Computed values

1. ZnInGaO4 (R3m, rhombohedral), vacancy on the O sublattice, ordered structure, O site coordinated by 3 Ga and 1 Zn, neutral charge state, defect concentration 1×10²⁰ cm⁻³: PBEsol (partly with r2SCAN force constants) + T-matrix and Boltzmann transport (remark: the same calculation in r2SCAN missed its lab check; the real, disordered material conducts heat much less well; a lower structure may have been missed; this charge state may not be the stable one) κ_L (⊥ c, 300 K) 21.1 W/(m·K), lattice contribution to the thermal conductivity in the c direction at 300 K 17.1 W/(m·K)
2. CH3CC on Si-terminated Mo3Si(110): rev-vdW-DF2 net adsorbate charge (Bader partitioning of the electron density) -1.73 e, adsorption-induced work function shift Δφ for a surface area of 1.35 nm² per adsorbate -0.14 eV, highest harmonic vibrational frequency of the adsorbate 3002 cm⁻¹
3. polar orthorhombic (Pca21) HfO2 with Y on 12.5% of the cation sites and compensating vacancies on 3.12% of the O sites, (111) film at +2% biaxial strain, one quasi-random Hf28Y4O62 cell, single domain, axis 1 the long one and 3 along the polarization as counted from fluorite: r2SCAN+rVV10 (remark: not checked against measurements) elastic stiffness C44 62 GPa, elastic stiffness C55 53 GPa, elastic stiffness C66 82 GPa
4. W(110) (clean surface), full inhibitor layer of methoxytrimethylsilane (bound by SiMe3(OMe) → SiC4H11O* + ½ H2), 1.48 nm² supercell, coverage of 2.7 molecules/nm²: r2SCAN+rVV10 (remark: a molecule has in effect broken) ⟨d(C–W)⟩ for bonds to the surface 2.32 Å, ⟨d(O–W)⟩ for bonds to the surface 2.27 Å, ⟨d(Si–W)⟩ for bonds to the surface 2.73 Å, mean charge of a molecule's largest adsorbed fragment from Bader analysis -0.79 e, dipole moment change per cell with respect to the uninhibited surface (positive end outward = positive) 1.86 e Å
5. brookite TiO2:Dy (2 Dy_Ti + 1 V_O per 16 f.u.), relaxed to zero stress, lowest-energy configuration sampled, SG P1: r2SCAN+rVV10 (remark: not checked against measurements; the brookite cell is partly reconstructed; the brookite cell's phonons weren't tested) mean titanium–ligand distance 1.922 Å, effective number of nearest neighbors around Ti 5.3, mean dysprosium–ligand distance 2.240 Å, effective number of nearest neighbors around Dy 6.1
6. (0001)-oriented wurtzite AlN between shorted (110)-oriented niobium electrodes, single-domain film of 8 cation layers, sharp interfaces, bcc Nb electrodes strained to the film lattice: r2SCAN+rVV10 (remark: not checked against measurements) out-of-plane E-field in the film (negative if depolarizing) 3.2 MV/cm
7. SiO2 on Si3N4, N atom (bonded to 3 Si at 1.70 to 1.79 Å; 3.3 Å from the defect's centre; 3.7 Å into the amorphous Si3N4 from the interface) at an N vacancy (charge 0; spin moment 1 μB; 5.8 Å into the amorphous Si3N4 from the interface) in a stack: HSE06 ΔSCF (remark: atoms' shifts narrowly missed their lab check; one small model of the interface; the mean of any spin-split line; atoms move off their sites) N 1s core-electron binding energy shift (ΔCEBE), zeroed at the interior average of the amorphous Si3N4 film without the defect -0.31 eV
8. Ba-doped orthorhombic Pbcn HfO2 with 9.38% of cation sites doped and charge-compensating O vacancies on 4.69% of O sites, fully relaxed Hf29Ba3O61 supercell, one special quasi-random structure: r²SCAN (remark: not checked against measurements) smallest of the three pseudocubic lattice parameters 5.051 Å, intermediate pseudo-cubic cell parameter 5.198 Å, longest pseudocubic lattice parameter 5.520 Å
9. clean TiN(100), reaction [C6H3N3]H* + RuO4 → [C6H3N3]ORuO2(OH)* at a full inhibitor layer of benzotriazole (bound by benzotriazole → C6H4N3* + ½ H2; 5.0 per nm²), 10 Pa gas pressure, 1.78 nm² cell: transition-state theory on r2SCAN+rVV10 (remark: not checked against measurements; from a constrained structure, not a true saddle; the adsorbed precursor is ionized, so this holds only at about one per cell; the true top may be higher; with estimated vibrations) Arrhenius activation energy for reaction from the adsorbed state (250 °C) 0.66 eV, log10 of the forward prefactor in s⁻¹ at 250 °C, with the adsorbed state as the initial state 10.8, log10 of the rate constant from the adsorbed state in s⁻¹ at 250 °C 4.4
10. product complex of the gas-phase abstraction TiCpCl3 + SiH3 → TiCpCl2 + SiH3Cl, S = 1/2: r2SCAN-D4//ωB97X-D3(BJ) (remark: not checked against measurements) H_rel (298 K, separated reactants as zero) -91.2 kJ/mol
11. MoI3 adsorbate on the silicon-terminated (112) face of tetragonal-phase MoSi2: rev-vdW-DF2 ΔZPVE on adsorption 0.03 eV, net adsorbate charge (Bader partitioning of the electron density) -0.77 e, adsorption-induced work function shift Δφ for a surface area of 1.24 nm² per adsorbate 0.34 eV, highest harmonic vibrational frequency of the adsorbate 230 cm⁻¹
12. O interstitial in a TiN(001)/amorphous Ta2O5/TiN(001) stack, interface 1, 2.2 Å on the electrode side, density per area 8.6×10¹³ cm⁻²: LAK (remark: one site in one model; the defect moves or rebonds away from this site) net Bader charge of the O atom -1.45 e
13. the reaction AlCl4* → AlCl3* + Cl* on Al/Ni-terminated NiAl(110): rev-vdW-DF2 (remark: this method missed its lab check) activation energy from the adsorbed reactant 0.71 eV
14. the gas-phase dissociation NiCp(allyl)⁺ (rearranged) → NiCp⁺ + allyl: ωB97M-V//ωB97X-D3(BJ) (remark: not checked against measurements; the double hybrid and the other functionals disagree) dissociation energy (T = 0 K) 2.99 eV
15. m-ZrO2, lead substituting for zirconium, most stable geometry for each charge state: HSE06 (remark: not checked against measurements) formation energy change ΔE_form of the defect in charge state 0 for a -1.5% hydrostatic change in cell volume 70 meV, formation energy change ΔE_form of the defect in charge state 0 for a +1.5% hydrostatic change in cell volume -78 meV, strain-induced shift in formation energy under -2% in-plane biaxial strain on (001), charge state q = 0 73 meV, strain-induced shift in formation energy under +2% in-plane biaxial strain on (001), charge state q = 0 -103 meV, ΔE_f (q = 0) at -1% strain under uniaxial stress along [100] 13 meV, ΔE_f (q = 0) at +1% strain under uniaxial stress along [100] -17 meV
16. a-Al2O3 (7.2 OH/nm²), reaction O-H* + BuCN → O-(BuCN·H)* (BuCN = pentanenitrile), 10 Pa gas pressure, 1.11 nm² cell: transition-state theory on rev-vdW-DF2//r2SCAN+rVV10 (remark: this method missed its lab check on sticking probabilities; a higher saddle may lie on the way; one patch of a glass that a learned potential made; the slab has a lower form) Arrhenius activation energy for reaction from the adsorbed state (250 °C) 1.15 eV, log10 of the rate constant from the adsorbed state in s⁻¹ at 250 °C 0.6, log10 of the backward rate constant (s⁻¹) at 250 °C 5.8, log10 of the gross forward rate per site in s⁻¹ at 250 °C, not corrected for the reverse reaction -3.5
17. gas-phase dissociation Ga(OAc)2⁻ (rearranged) → Ga(OAc)⁻ + OAc: ωB97M-V//ωB97X-D3(BJ) (remark: not checked against measurements) dissociation energy (T = 0 K) 4.72 eV
18. amorphous Ga2O3, Ga atom (bonded to 5 O; 2.16 Å from the defect) at an O vacancy holding one H (charge -1; as H on metal; the missing O was bonded to 3 Ga; nearest metals Ga at 1.7 Å, Ga at 1.9 Å, Ga at 2.2 Å, Ga at 2.7 Å and Ga at 3.2 Å): HSE06 on r2SCAN geometries (remark: such values missed their lab check; a learned potential made the glass; metals trap two of the electrons, and in HSE06 such forms are almost never as stable as charge +1) ⁷¹Ga QCC (C_Q) -18.1 MHz
19. a free-standing (100) film of 6 cation layers cut from polar orthorhombic (Pca21) Hf0.5Zr0.5O2, polar axis c, Hf and Zr in alternate planes, 1×2 cell, bare, doped with 2 N for O and 1 O vacancy per 51 Å² cell, dopants in the middle layers: LDA on r2SCAN+rVV10 geometries (remark: not checked against measurements; the doped film is only metastable) solution energy with NH3 consumed and H2O released 3.127 eV per N
20. β-Si3N4 (P63/m, hexagonal), complex of aluminum substituting for silicon and an oxygen interstitial defect, spin-1/2 center with charge 0 and roughly C1 symmetry: r2SCAN on HSE06 geometries total net spin on aluminum atoms 0.00 electrons, total net spin on nitrogen atoms 0.57 electrons, total net spin on oxygen atoms 0.42 electrons, total net spin on silicon atoms 0.01 electrons
21. Al-substituted Pbca ZrO2 (antipolar orthorhombic), Al/(all cations) = 6.25%, compensating O vacancy site fraction = 1.56%, on a (001) polar-phase template at -1% epitaxial strain, in its own energetically favored orientation, one Zr30Al2O63 quasirandom configuration: r²SCAN (remark: not checked against measurements) smallest of the three pseudocubic lattice parameters 5.004 Å, intermediate pseudo-cubic cell parameter 5.106 Å, longest pseudocubic lattice parameter 5.223 Å
22. gas-phase oxidative addition IrCp(CO) + Si2H6 → Ir(SiH3)2Cp(CO): ωB97M-V//ωB97X-D3(BJ) (remark: this method missed its lab check on transition metals' reaction enthalpies; strong spin-orbit coupling is left out) heat of reaction ΔH at 298 K -351.2 kJ/mol, ΔG_r at 1 bar and 100 °C -280.9 kJ/mol, ΔG_r at 1 bar and 200 °C -261.6 kJ/mol, ΔG_r at 1 bar and 300 °C -242.4 kJ/mol, ΔG_r at 1 bar and 400 °C -223.3 kJ/mol
23. Ge(111) surface with each topmost Ge atom bonded to one F atom, etch step (*Ge)3GeF + HF(g) → (*Ge)2GeF2 + *GeH (HF breaking the Ge-Ge back bond), 1.25 nm² supercell: transition-state theory on HSE06-D3(BJ)//r2SCAN+rVV10 with a ωB97M-V cluster correction (remark: r2SCAN+rVV10 missed its lab check on barriers; a structure isn't fully relaxed) log10 of the elementary-step rate per free surface site in s⁻¹ from the gas at p = 1 Torr and T = 25 °C -26.6, log10 of the elementary-step rate per free surface site in s⁻¹ from the gas at p = 1 Torr and T = 250 °C -14.1, log10 of the elementary-step rate per free surface site in s⁻¹ from the gas at p = 1 Torr and T = 600 °C -7.3
24. amorphous multicomponent oxide with In, Ga and Zn cations in a mole ratio of 1:2:1, O atom (neighbours Ga at 1.80 Å (which has 4 O), In at 2.05 Å (6 O), In at 2.26 Å (5 O)), defect-free, melt-quenched sample 4, broadened by 1 eV, energy scale aligned to the experimental peak of ZnO: r2SCAN with a full core hole (remark: not checked against measurements; a learned potential made the glass) σ_peak (O K-edge absorption, 1st of 2 peaks) 0.88 Mb, σ_peak (O K-edge, 2nd of 2 peaks) 1.04 Mb